DFT results

Within r²SCAN+rVV10, ScAlN2 (Pna21) is found to have a formation energy of -1.79 eV per atom.